DFT results

Calculations on trigonal antimony triiodide with r²SCAN+D3(BJ) yield a formation energy per atom of -0.65 eV per atom. As measured, it has a formation enthalpy of -23 kcal/mol (BiI3 type, 298 K).
With SevenNet-0 (machine-learned potential), we obtain for tetragonal BaSrZrTiO₆ (space group I-4) a formation energy per atom of -3.20 eV per atom.
Calculations on Pt6Ge2Si (space group P-6) with PBEsol yield a formation energy per atom of -0.47 eV per atom.
With rev-vdW-DF2, we obtain for AsN (space group Cmc21) (remark: doubtful) a formation energy per atom of 0.28 eV per atom.
Calculations on tetragonal K₂WBr₅Cl (space group I4mm) with PBE yield a formation energy per atom of -1.14 eV per atom.
With PBEsol, we obtain for ZrRuP (space group Pnma) a formation energy per atom of -1.21 eV per atom.
With PET-OMat-S (machine-learned potential), we obtain for tetragonal ScYN₂ (space group P4/mmm) a formation energy per atom of -1.80 eV per atom.
Calculations on γ-bismuth pyrostannate with rSCAN (remark: doubtful: it includes the strain energy of another functional's geometry) yield a formation energy per atom of -1.70 eV per atom.